First-principles data

| formula | symmetry | case | functional | remark | isotropic ¹¹⁹Sn hyperfine coupling a [MHz] | axial ¹¹⁹Sn hyperfine coupling b (A∥ = a + 2b) [MHz] |
|---|---|---|---|---|---|---|
| wurtzite GaN | P63mc | Sn on Ga's site next to a vacancy of Ga, charge -1, spin 1/2, about C1 symmetry, nucleus: Sn with 4 N at 1.96 to 2.11 Å, part of the defect, 4.63 Å from the atom with the most spin | r2SCAN on HSE06 geometries | the isotropic part lacks core polarization | 11.8 | -0.47 |
| tetragonal rutile tin(IV) oxide | - | substitutional iron on the tin site (Fe_Sn), charge +1, spin 3/2, about D2h symmetry, nucleus: Sn with 6 O at 2.06 to 2.09 Å, 5.86 Å from the atom with the most spin, mean of 4 alike | HSE06 | the ground state is unsure; the isotropic part lacks core polarization | -2.35 | -0.35 |
| zinc monoxide | - | vacancy-tin pair (V_Zn–Sn_Zn), charge +1, spin 1/2, about C1 symmetry, nucleus: Sn with 5 O at 1.92 to 2.28 Å, part of the defect, 4.41 Å from the atom with the most spin | PBEsol on HSE06 geometries | the isotropic part lacks core polarization | 6.50 | -0.13 |
| anatase titanium(IV) oxide | I41/amd | substitutional tin on the titanium site (Sn_Ti), charge +1, spin 1/2, about C2v symmetry, nucleus: Sn with 6 O at 2.00 to 2.19 Å, part of the defect, 2.19 Å from the atom with the most spin | DD-PBE0 on HSE06 geometries | the isotropic part lacks core polarization | 129 | 4.69 |
| indium gallium zinc oxide | P2/m | vacancy-tin pair (V_Zn–Sn_In), Ga and Zn ordered in rows, charge 0, spin 1/2, on the In site with 6 O at a mean 2.19 Å, about C1 symmetry, nucleus: Sn with 6 O at 2.02 to 2.15 Å, part of the defect, 4.66 Å from the atom with the most spin | DD-PBE0 on HSE06 geometries | this charge is never the stable one; the isotropic part lacks core polarization | 15.1 | -0.54 |
| elemental silicon | - | nitrogen-tin pair (N_i–Sn_Si), charge 0, spin 1/2, about Cs symmetry, nucleus: Sn with 4 Si at 2.55 to 2.64 Å, part of the defect, 3.22 Å from the atom with the most spin | DD-PBE0 on HSE06 geometries | sensitive to the k-mesh; the isotropic part lacks core polarization | -598 | 20.4 |